Simulation summary

Compound; Symmetry; Case; Functional; Static dielectric constant
Na5NpO6; C2/m, No. 12; +1.5% biaxial strain parallel to (100); r²SCAN; 12.8